DFT results

formula, space group, system, theory, remark, formation enthalpy [eV]
CoLaSi, "P4/nmm, No. 129", "neutral Co-on-Si antisite (Co_Si), 24-atom simulation cell, with respect to the elemental phases", MACE-MPA-0 (machine-learned potential), -, 2.47
SnSi5C6, "P3m1, No. 156", "neutral missing Si atom (v_Si) (site 2 of 5), 36-atom simulation cell, with respect to the elemental phases", GGA-PBE, -, 7.09
K2BrCl, "P4/mmm, No. 123", "neutral missing K atom (v_K) (next to 2 Br and 4 Cl), 32-atom simulation cell, with respect to the elemental phases", PET-OMat-S+D3(BJ) (machine-learned potential), -, 3.58
β-germanium(IV) nitride, "P6_3/m, No. 176", "neutral N interstitial (N_i), 28-atom host supercell, Ge-rich regime", GGA-PBE, doubtful: it includes the strain energy of another functional's geometry, 4.36